Simulation summary

[r2SCAN-D4//ωB97X-D3(BJ)] dissociative electron attachment to gas-phase MoO2HCl yielding MoO2Cl⁻ + H (remark: not checked against measurements; a ground state's spin is unsure): thermochemical threshold energy at 0 K = 0.64 eV
[B2GP-PLYP-D3(BJ)//ωB97X-D3(BJ)] the gas-phase dissociative ionization e⁻ + ReO2Cl3 → ReOCl3 + O⁺ + 2 e⁻ (remark: not checked against measurements): thermochemical threshold energy at 0 K = 18.56 eV